Calculated properties

Crystal & Space group & System & Method & Lowest q = 0 optical phonon frequency ν$_{opt}$ (minus sign if imaginary) [cm-1] \\
\hline
tetragonal MoMn$_2$Pt & P4/mmm, tetragonal & using the CrMn$_2$Pt cell parameters & DFT-PBEsol & 128.4 \\
inverse perovskite Sr$_3$PbO & - & +2% (110) biaxial strain & DFT-PBEsol & 58.45 \\
monoclinic BaSr$_3$Ga$_4$In$_4$ & Pm, monoclinic & - & DFT (r2SCAN) & 61.46 \\
tetragonal Gd$_5$AsSb$_4$ & I4/mmm, tetragonal & - & DFT-PBEsol & 31.99 \\